Simulation summary

formula	system	method	remark	core-level Hf 4f7/2 binding-energy shift (relative to the substrate's own line) [eV]
fluorinated (001) surface of monoclinic HfO2 with a bridging F coverage of 7.6 nm⁻²	surface Hf atom (bonded to 4 O and 2 F, and to O of the adsorbate; 0.9 Å below the adsorbate-free surface's top heavy atom) beside intact adsorbed hexafluoroacetylacetone (enol), coverage 0.95 per nm²	HSE06 ΔSCF on r²SCAN+rVV10 geometries	its lab check passed, but had no case like this; one of several forms of this termination; the surface is metastable, as it has a lower form; at best metastable, as a reacted form is lower; less sure for a transition metal in a compound	-0.08